Within PBE0, cristobalite-type boron phosphate is found to have a theoretical bandgap energy of 10.25 eV.

rhombohedral B$_{12}$OS [R3m] was studied in r²SCAN+rVV10, where its theoretical bandgap energy equals 2.55 eV.

AgGeF3 [Pbca] was studied in r²SCAN, where its theoretical bandgap energy equals 3.82 eV.

Within HSE, LiZn2ScS4 [R3m] is found to have a theoretical bandgap energy of 2.46 eV.

Within HSE, monoclinic silver gold sulfide (AgAuS) [P2$_1$/m] is found to have a theoretical bandgap energy of 0.85 eV.

Within r²SCAN+U+rVV10, triclinic nickel niobium fluoride (NiNbF$_8$) [P$\bar{1}$] is found to have a theoretical bandgap energy of 1.36 eV.

Ti2TcO6 [Imm2] was studied in HSE, where its theoretical bandgap energy equals 2.22 eV.

orthorhombic RhSbS$_3$ [Pnma] was studied in HSE, where its theoretical bandgap energy equals 1.15 eV.

Within r²SCAN, PbMg2O4 [R3m] is found to have a theoretical bandgap energy of 0.59 eV.

orthorhombic scandium(III) selenide [Fddd] was studied in HSE, where its theoretical bandgap energy equals 1.46 eV. In experiments on Sc2Se3 (Fddd), the band gap is 2.13 eV.

Within HSE, rhombohedral mercury cadmium oxide (HgCdO$_2$) [R$\bar{3}$m] is found to have a theoretical bandgap energy of 1.93 eV.

Within an optimally tuned hybrid with spin-orbit coupling, monoclinic Cu$_2$P$_4$S$_{11}$ [C2] is found to have a theoretical bandgap energy of 2.94 eV.

monoclinic lanthanum yttrium gallium oxide (LaYGa$_2$O$_6$) [C2/c] was studied in r²SCAN, where its theoretical bandgap energy equals 4.37 eV.

Within r²SCAN+rVV10, triclinic Cu$_2$SeO$_6$ [P$\bar{1}$] is found to have a theoretical bandgap energy of 0.67 eV.

LiCaFeN2 [P3m1] was studied in r²SCANh, where its theoretical bandgap energy equals 1.89 eV.

Na2UO4 [Pbam] was studied in r²SCANh, where its theoretical bandgap energy equals 3.21 eV.

CsKCoH3 [C2/m] was studied in r²SCAN, where its theoretical bandgap energy equals 0.00 eV.

triclinic NbAsS$_5$ [P$\bar{1}$] was studied in r²SCAN+rVV10, where its theoretical bandgap energy equals 0.63 eV.

Within r²SCAN+rVV10, ThSn2O4 [I4/mmm] is found to have a theoretical bandgap energy of 1.58 eV.

monoclinic Y$_2$ZrN$_2$S$_2$ [P2$_1$/c] was studied in r²SCAN+rVV10, where its theoretical bandgap energy equals 1.28 eV.

trigonal yttrium cobalt scandium oxide (YCo$_2$ScO$_6$) [P31m] was studied in r²SCAN, where its theoretical bandgap energy equals 0.09 eV.

Within r²SCAN, trigonal tin silicide (Sn$_3$Si) [P$\bar{3}$] is found to have a theoretical bandgap energy of 0.00 eV.

Within r²SCAN, orthorhombic LaNi$_2$Al$_5$ intermetallic [Immm] is found to have a theoretical bandgap energy of 0.00 eV.

Within r²SCANh, orthorhombic sodium iron arsenide (Na$_3$FeAs$_2$) [Ibam] is found to have a theoretical bandgap energy of 1.39 eV.